First-principles data

Calculations on monoclinic Li2 Mn2 Nb2 O9 [C2/c] with DFT-r2SCAN yield a largest atomic spin magnetic moment of 3.730 μB.

Calculations on BaCaHf2O6 [Pm] with MACE-MPA-0 (machine-learned potential) (remark: doubtful) yield a volume per atom of 14.5 Å^3/atom.

Calculations on CsKHCl [P4mm] with DFT-PBEsol yield a length of lattice vector a of 4.363 Å, a unit-cell parameter c of 6.909 Å, a density of 2.632 g cm⁻³, an average distance from each atom to its closest neighbor of 2.885 Å, a distance from hydrogen to the closest atom in its first coordination shell of 2.655 Å and a longest H–neighbour distance in the first coordination sphere of 2.655 Å.

Calculations on YScAlN3 [I4mm] (at 9 GPa) with CHGNet 0.3.0+D3(BJ) (machine-learned potential) yield a volume per atom of 11.2 Å^3/atom.

With PBE+U, we obtain for orthorhombic Cd1 O5 V2 [Pmmn] an E_f of -2.21 eV atom⁻¹.

Calculations on cubic In2 Li1 Pd1 [Fm-3m] with DFT-PBEsol yield a density of electronic states g(E) within roughly 0.2 eV on either side of the Fermi level of 0.262 states/eV per atom and a mean Fermi speed of 10.41 10⁵ m/s.

With DFT-PBEsol, we obtain for hexagonal Lu1 Re6 Sn6 [P6/mmm] a density of electronic states g(E) within roughly 0.4 eV on either side of the Fermi level of 0.804 states/eV per atom.

With DFT-PBE, we obtain for rock-salt ZrN [Fm-3m] an elastic stiffness c44 of 120.2 GPa, a Voigt-Reuss-Hill Poisson ratio ν_VRH of 0.248, a polycrystalline longitudinal elastic wave velocity vl of 7.921 km/s, an isotropic aggregate VS of 4.583 km/s and a ΘD (elastic) of 659.4 K. Measurements on ZrN (Fm-3m) find a C44 of 138 GPa (rock salt), a Poisson's ratio of 0.25 and a Debye temperature of 515 K (B1, calorimetric, computed per mole of metal atoms, not per mole of all atoms, low-temperature specific heat).

With DFT-PBEsol, we obtain for rhombohedral Ca1 Fe1 O6 Y2 [R-3] a largest atomic spin magnetic moment of 1.730 μB.

Calculations on tetragonal Ba1 O6 Sr1 Zr2 [P4/mmm] with DFT-PBE yield a calculated minimum direct energy gap of 3.506 eV.

With DFT-r2SCAN, we obtain for zinc-blende beryllium sulfide (ε = -3% along [001], all other strain components zero) a calculated minimum direct energy gap of 6.090 eV.

Calculations on hexagonal I1 N2 Sc1 V2 [P-6m2] with DFT-PBEsol yield a density of 6.141 g cm⁻³, an average distance from each atom to its closest neighbor of 2.135 Å, a length of lattice vector a of 3.124 Å, a unit-cell parameter c of 9.653 Å and an average nearest-neighbor distance at the 2-coordinate I site of 2.581 Å.

Calculations on HfSnO4 [Cmmm] (+0.8% biaxial strain in the (001) plane) with PBE0@PBE yield a calculated VBM–CBM gap of 4.84 eV.

Calculations on tetragonal Gd1 Sc1 Si4 [I-4m2] (using the GdYSi4 cell parameters) with DFT (LDA) yield a density of electronic states g(E) within roughly 0.2 eV on either side of the Fermi level of 0.524 states/eV per atom, a spin polarization ratio near the Fermi energy of -18.11 % and a largest atomic spin magnetic moment of 6.826 μB.

Calculations on LiAgV2O6 [C2/c] with PBE+U yield a net magnetic moment μ of 0.00 μ_B/atom.

With DFT-r2SCAN, we obtain for trigonal Se1 Te2 Zn3 [P3m1] (+2% biaxial strain parallel to (0001)) a strain perpendicular to the (0001) plane of -1.030 %.